Simulation summary

Calculations on CH3NC(CH3)NCH2* dissociation to CH3CNCH3* + CH2N* on Ni2Al3(10-11)-Al with optB88-vdW//rev-vdW-DF2 (remark: not checked against measurements) yield a reaction energy (each species adsorbed separately) of -0.37 eV. With r2SCAN+rVV10//rev-vdW-DF2, we obtain for the reaction CHCHCHCHC* → CHCHCH* + CHC* on Si-terminated Mo5Si3(110) (remark: not checked against measurements) a reaction energy (each species adsorbed separately) of 0.20 eV. Calculations on cyclo[C(O)CCH2CHCCCH2CH2]_ad + O_ad → cyclo[C(O)CCHCHCCCH2CH2]_ad + OH_ad on the (100) surface of Ir with optB88-vdW//rev-vdW-DF2 (remark: not checked against measurements) yield a reaction energy (each species adsorbed separately) of -0.08 eV. With RPBE//rev-vdW-DF2, we obtain for the surface reaction cyclo[CCCHCHCH](a) → CCHCHCHC(a) on the Rh(100) facet (remark: not checked against measurements) a reaction energy (each species adsorbed separately) of -0.59 eV. With RPBE//rev-vdW-DF2, we obtain for *HfNI2 → *HfNI + *I on the Hf/N-terminated HfN(100) facet (remark: this method puts whole depositions too far uphill) a reaction energy (each species adsorbed separately) of 0.19 eV. Calculations on the etch step (*Ge)2GeF2 + Br(g) → (*Ge)GeBrF2 + *Ge• (Br• breaking the Ge-Ge back bond; once the site has reacted with 1 F2) on F-terminated Ge(111) with one F per top-layer Ge atom (surface area of 1.25 nm² per cell) with HSE06-D3(BJ)//r2SCAN+rVV10 with a ωB97M-V cluster correction (remark: not checked against measurements; an adsorbed atom starts beneath the surface; its electronic state is in doubt; without the halogen atom's spin-orbit coupling) yield a reaction energy (from the separated reactants to the product) of -1.38 eV. Calculations on the reaction Zr(CH3)2(Cp)* → Zr(CH3)(Cp)* + CH3* on Al-terminated D023-ZrAl3(110) with rev-vdW-DF2 (remark: this method puts whole depositions too far uphill) yield a reaction energy (each species adsorbed separately) of -0.38 eV. Calculations on the reaction SiH3CH3* → SiH2CH3* + H* on Si-terminated tetragonal WSi2(112) precovered with 4.0 N(CH3)2 per nm² (1.24 nm² cell) with RPBE//rev-vdW-DF2 (remark: not checked against measurements) yield a reaction energy (each species adsorbed separately) of 0.03 eV. With optB88-vdW//rev-vdW-DF2, we obtain for the reaction cyclo[CH(SiI2)CHCHCHCH]* → cyclo[CH(SiI)CHCHCHCH]* + I* on Si-terminated HfSi(210) (axes b < c < a) (remark: not checked against measurements) a reaction energy (each species adsorbed separately) of -0.20 eV. With optB88-vdW//rev-vdW-DF2, we obtain for the cleavage of CH4* into CH3* and H* on Al/Cu-terminated η2-CuAl(001) (setting with b shortest and a longest) (remark: not checked against measurements) a reaction energy (each species adsorbed separately) of -0.18 eV. With r2SCAN+rVV10//rev-vdW-DF2, we obtain for the elementary step CH3NH2* + * → CH3NH* + H* on NiAl(100) with Al termination (remark: not checked against measurements) a reaction energy (each species adsorbed separately) of -0.91 eV. With r2SCAN on r2SCAN+rVV10 geometries, we obtain for the reaction B-N + HBr → B-Br + H-N of one molecule with one B-N bond in amorphous SiBCN with 8% H (modelled as Si28B24N54C8H10) (at one 1.45 Å bond picked for a low transition state, with the attacked B bonded to 3 N, and the leaving N to 1 H and 2 B at angles of 104° and 118° to the bond) (remark: the same calculation in r2SCAN+rVV10 missed its lab check on reaction energies; the glass is a bond-switching model; this glass's gap and easiest reactions may be those of defects; the molecule splits at another bond first; the attacked bond doesn't fully break) a reaction energy (from the free gas and the empty glass, negative if favourable) of -1.21 eV. With optB88-vdW//rev-vdW-DF2, we obtain for the reaction Mo(PhEt)2* → Mo(PhEt)* + PhEt* on Mo(111) (PhEt: ethylbenzene) (remark: this method puts whole depositions too far uphill; an adsorbate's ring lies on the surface, and has nearly left its metal) a reaction energy (each species adsorbed separately) of -2.97 eV. With RPBE//rev-vdW-DF2, we obtain for the ligand dissociation step CoO(Me-amd)(ad) → CoO(ad) + Me-amd(ad) on cobalt (0001) (Me-amd: N,N'-dimethylacetamidinate) (remark: this method puts whole depositions too far uphill) a reaction energy (each species adsorbed separately) of 0.32 eV. With rev-vdW-DF2//r2SCAN+rVV10, we obtain for the etch step H2O2(g) → H2O (near the surface, with no covalent bond to it) + O (on a further Ge and a further Si), with the surface's Ge-Si parted (the first reaction of H2O2 near the Ge-Si dimer bond of (*Ge)(*Si)(*SiH)GeH) on Si0.5Ge0.5(100)-(2×1), with one H on each dimer atom (at a site with one Ge that starts bonded to H at 1.54, Si at 2.40, Si at 2.46 and Ge at 2.44 Å, 1.22 nm² cell) (remark: not checked against measurements; one random arrangement of the alloy) a reaction energy (from the separated reactants to the product) of -4.44 eV. Calculations on the reaction Ti(CH3CH(CH3)O)4* → Ti(CH3CH(CH3)O)3(CH3C(CH3)O)* + H* on Si/Ti-terminated C54-TiSi2(131) (axes a < b < c) with r2SCAN+rVV10//rev-vdW-DF2 (remark: this method puts whole depositions too far uphill) yield a reaction energy (each species adsorbed separately) of 0.24 eV.